{"compound": "VPt", "space_group": "P4/mmm", "method": "DFT (PBEsol)", "enthalpy of formation [eV atom⁻¹]": -0.6}
{"compound": "orthorhombic Hf4ZrTiN2 (hafnium zirconium titanium nitride)", "space_group": "#65", "system": "1 + 1 superlattice", "method": "r2SCAN+SOC", "remark": "doubtful: it includes the strain energy of another functional's geometry", "enthalpy of formation [eV atom⁻¹]": -1.0}
{"compound": "orthorhombic AgCuP2N4", "space_group": "#17", "system": "2 + 2 superlattice", "method": "hybrid DFT (HSE06)", "remark": "doubtful: two programs disagree under PBEsol", "enthalpy of formation [eV atom⁻¹]": -0.2}
{"compound": "hexagonal gadolinium trihydride", "space_group": "#194", "method": "hybrid DFT (HSE06)", "remark": "doubtful: it includes the strain energy of another functional's geometry", "enthalpy of formation [eV atom⁻¹]": -0.6}
{"compound": "cubic HfFeIrGa intermetallic", "space_group": "#216", "method": "DFT (PBEsol)", "enthalpy of formation [eV atom⁻¹]": -0.6}
{"compound": "tetragonal BaSrCd2Sb4 (barium strontium cadmium antimonide)", "space_group": "#99", "system": "3 + 3 superlattice", "method": "hybrid DFT (HSE06)", "enthalpy of formation [eV atom⁻¹]": -0.7}
{"compound": "trigonal NaCuMnTe2 (sodium copper manganese telluride)", "space_group": "#156", "method": "vdW-DF-C09", "remark": "doubtful: it includes the strain energy of another functional's geometry", "enthalpy of formation [eV atom⁻¹]": -0.1}
{"compound": "monoclinic MgAlGaSe4 (magnesium aluminum gallium selenide)", "space_group": "#3", "system": "2 + 2 superlattice", "method": "TM", "remark": "doubtful: it includes the strain energy of another functional's geometry", "enthalpy of formation [eV atom⁻¹]": -0.9}
{"compound": "Hf2TaNbCr8", "space_group": "P-4m2", "system": "2 + 2 superlattice", "method": "TM", "remark": "doubtful: it includes the strain energy of another functional's geometry", "enthalpy of formation [eV atom⁻¹]": -0.1}
{"compound": "tetragonal Zn2VSe4 (zinc vanadium selenide)", "space_group": "#82", "method": "DFT (r2SCAN)", "enthalpy of formation [eV atom⁻¹]": -0.7}
{"compound": "monoclinic Ti6TeS", "space_group": "#12", "system": "2 + 2 superlattice", "method": "DFT (r2SCAN)", "enthalpy of formation [eV atom⁻¹]": -0.6}
{"compound": "MoAl5", "space_group": "P6322", "method": "mBEEF", "enthalpy of formation [eV atom⁻¹]": -0.3}
{"compound": "orthorhombic Hf4C3S", "space_group": "#65", "method": "DFT (r2SCAN)", "enthalpy of formation [eV atom⁻¹]": -1.2}
{"compound": "tetragonal In2SeS", "space_group": "#123", "system": "1 + 1 superlattice", "method": "MACE-MPA-0 (machine-learned potential)", "enthalpy of formation [eV atom⁻¹]": -0.4}
{"compound": "tetragonal HgCdOTe", "space_group": "#81", "system": "2 + 2 superlattice", "method": "DFT (PBEsol)", "enthalpy of formation [eV atom⁻¹]": -0.4}
{"compound": "orthorhombic NbZrCN", "space_group": "#51", "method": "hybrid DFT (HSE06)", "enthalpy of formation [eV atom⁻¹]": -1.2}
{"compound": "rhombohedral Ta2Nb2C3 (tantalum niobium carbide)", "space_group": "#166", "system": "2 + 2 superlattice", "method": "PET-OMat-S (machine-learned potential)", "enthalpy of formation [eV atom⁻¹]": -0.6}
{"compound": "orthorhombic Y2CdZn intermetallic", "space_group": "#51", "method": "MACE-MPA-0 (machine-learned potential)", "enthalpy of formation [eV atom⁻¹]": -0.4}
{"compound": "hexagonal nickel germanide", "space_group": "#191", "method": "optB86b-vdW", "remark": "doubtful: it includes the strain energy of another functional's geometry", "enthalpy of formation [eV atom⁻¹]": -0.2}
{"compound": "rhombohedral Sc2SbS", "space_group": "#166", "method": "rMS-RPBEl", "remark": "doubtful: it includes the strain energy of another functional's geometry", "enthalpy of formation [eV atom⁻¹]": -1.3}
{"compound": "tetragonal BaCaAu6Ga2 intermetallic", "space_group": "#99", "system": "1 + 1 superlattice", "method": "AM05", "remark": "doubtful: it includes the strain energy of another functional's geometry", "enthalpy of formation [eV atom⁻¹]": -0.4}
{"compound": "W4Ir2PtAg", "space_group": "Pmm2", "method": "SG4", "enthalpy of formation [eV atom⁻¹]": -0.1}
{"compound": "hexagonal GaYCO", "space_group": "#186", "method": "WC", "remark": "doubtful: it includes the strain energy of another functional's geometry", "enthalpy of formation [eV atom⁻¹]": -1.5}
{"compound": "KTiO3", "space_group": "C2/m", "method": "MACE-MPA-0 (machine-learned potential)", "enthalpy of formation [eV atom⁻¹]": -2.4}